Simulation summary

crystal, space group, system, functional, remark, result
amorphous In-Zn oxide (In:Zn = 1:3), -, "O atom (bonded to 4 Zn; 3.70 Å from the defect) at an O vacancy (charge +2; the missing O was bonded to 1 In and 3 Zn; nearest metals Zn at 1.7 Å, In at 2.0 Å, Zn at 2.6 Å, Zn at 3.1 Å and Zn at 3.2 Å)", HSE06 on r2SCAN geometries, such values missed their lab check; a learned potential made the glass, ¹⁷O quadrupole coupling C_Q (eQV_zz/h) 2.99 MHz
"silanol-terminated SiO2(101) in the α-cristobalite structure, αOH = 4.9 OH/nm² (single silanols only)", -, "reaction O-Hf(NEtMe)3* + H2O2 → O-Hf(NEtMe)2(OOH)* + HNEtMe (co-reactant's ligand exchange; following O-H* + Hf(NEtMe)4 → O-Hf(NEtMe)3* + HNEtMe; the grafted Hf is bonded to one O and one OH of the surface), lateral cell area of 1.63 nm²", transition-state theory on HSE06-D3(BJ)//r2SCAN+rVV10, r2SCAN+rVV10 missed its lab check on barriers; a barrierless path may exist, log10(k/s⁻¹) from the adsorbed state at 100 °C 10.2; log10(k/s⁻¹) from the adsorbed state at 200 °C 10.6; log10(k/s⁻¹) from the adsorbed state at 300 °C 10.9; log10(k/s⁻¹) from the adsorbed state at 400 °C 11.0
gaseous InH(NMe3), -, name: hydrido(trimethylamine)indium, binary-encounter-Bethe (BEB) theory on Hartree-Fock orbitals with an ωB97M-V threshold, not checked against measurements, electron-impact total ionization cross section (TICS) at 50 eV 14.7 Å²; electron-impact total ionization cross section (TICS) at 70 eV 15.4 Å²; electron-impact total ionization cross section (TICS) at 100 eV 14.9 Å²; electron-impact total ionization cross section (TICS) at 200 eV 11.9 Å²; electron-impact total ionization cross section (TICS) at 500 eV 7.09 Å²; electron-impact total ionization cross section (TICS) at 1000 eV 4.34 Å²
H2O adsorbed on Ru(0001) already carrying 3.9 O adatoms per square nanometre, -, lateral cell area: 1.02 nm², RPBE//rev-vdW-DF2, the same calculation in rev-vdW-DF2 missed its lab check on clean surfaces, adsorption energy E_ads (negative = bound) -0.35 eV; ΔΔE_ads vs. clean surface (positive = weaker binding) -0.18 eV
Cl atom loss from gaseous AlCl(NCO) to form Al(NCO), -, -, B2GP-PLYP-D3(BJ)//ωB97X-D3(BJ), not checked against measurements, bond dissociation energy (BDE) at 0 K 3.06 eV
"Nd-doped m-Hf0.5Zr0.5O2 (P21/c), 12.5 cat% Nd, with 3.12% compensating O vacancies", -, "0 GPa, Hf14Zr14Nd4O62 quasirandom supercell, single configuration", HSE06, not checked against measurements, "pseudocubic lattice parameter, shortest axis 5.202 Å; intermediate axis length of the pseudocubic unit cell 5.236 Å; longest pseudocubic axis 5.354 Å"
non-crystalline HfO2 layer over a non-crystalline In3GaZn2O8 underlayer, -, Ga atom (bonded to 5 O at 1.88 to 1.96 Å; 3.5 Å into the amorphous In3GaZn2O8 from the interface) in a stack, PBEsol ΔSCF on HSE06 geometries, atoms' shifts narrowly missed their lab check; one small model of the interface, "gallium 2p binding energy minus its average over the interior of the amorphous In3GaZn2O8 layer 0.18 eV; Ga 2p binding energy shift without final-state screening, measured from the average line inside the amorphous In3GaZn2O8 0.15 eV; core-hole screening contribution to the Ga 2p shift with respect to the average line in the interior of the amorphous In3GaZn2O8 0.03 eV"
dissociative ionization of gas-phase RhS2 by electron impact to give RhS⁺ + S + 2e⁻, -, -, CCSD(T)//ωB97X-D3(BJ), "not checked against measurements; a large triples correction; a ground state's spin is unsure; a species has a lower, rearranged form", 0 K thermochemical limit for the reaction 11.57 eV
"atomic Cl adsorbed on Si0.5Ge0.5(100)-(2×1), with one H on each dimer atom", -, adsorbate surface density 0.82 × 10¹⁸ m⁻², rev-vdW-DF2//r2SCAN+rVV10, not checked against measurements; one random arrangement of the alloy; a bond of the surface opens, adsorption energy (negative if bound) -2.32 eV; E_ads (vs. ½ Cl2) -0.90 eV
Ge, Fd-3m, "in shear on (001) along [110], other stresses relaxed", HSE06 on r2SCAN geometries, on a coarse k-mesh that may miss the band edges, band gap at the r2SCAN maximum stress 0.00 eV
amorphous Ga-Zn oxide (Ga:Zn = 1:1), -, "O atom (bonded to 2 Ga and 1 Zn; 3.47 Å from the defect) at an O vacancy (charge 0; the missing O was bonded to 2 Ga and 2 Zn; nearest metals Zn at 1.7 Å, Ga at 1.8 Å, Ga at 1.8 Å, Zn at 2.6 Å and Zn at 3.1 Å)", r²SCAN, such values missed their lab check; a learned potential made the glass, ¹⁷O quadrupole coupling C_Q (eQV_zz/h) 6.03 MHz; asymmetry parameter η of the electric field gradient tensor 0.60
transition state for WF6 + Si(CH3)(OSiH3)3 → W(CH3)F5 + SiF(OSiH3)3 in the gas phase, -, singlet path; second reactant: a molecular model of a methyl; surface modeled: a low-k organosilicate, ωB97X-D3(BJ), -, magnitude of ν_imag 217 cm^-1; q_Hirshfeld (first reactant fragment) -0.01 e